Simulation summary

crystal  case  theory  remark  C_Q (e²qQ/h) of ¹⁷O [MHz]  η (EFG)
low-density amorphous structure of InGaZnO$_4$ at 4.75 grams per cubic centimetre  O atom (bonded to 1 In, 1 Ga and 2 Zn; 2.91 Å from the defect) at an O vacancy holding one H (charge +1; as H on metal; the missing O was bonded to 1 Ga and 2 Zn; nearest metals Ga at 1.8 Å, Zn at 2.1 Å, Zn at 2.8 Å, In at 3.1 Å and Ga at 3.7 Å)  r2SCAN  such values missed their lab check; a learned potential made the glass  1.56  0.20